Calculated properties

According to GGA-PBEsol, Mg2Co5B4 (Fmmm, orthorhombic) has a mean linear thermal expansion at 300 K in the full quasi-harmonic approximation by PBEsol of 7.7 10⁻⁶/K and a share of the positive part of the expansion at 300 K that modes with a negative Grüneisen parameter cancel, by PBEsol of 1 %.
According to GGA-PBEsol, B20 CoSi (P2_13, cubic) has a mean linear thermal expansion at 300 K in the full quasi-harmonic approximation by PBEsol of 9.1 10⁻⁶/K and a share of the positive part of the expansion at 300 K that modes with a negative Grüneisen parameter cancel, by PBEsol of 0.00 %. When CoSi (P213) is measured, the linear thermal expansion coefficient is 11.1 10⁻⁶/K (293 to 1073 K).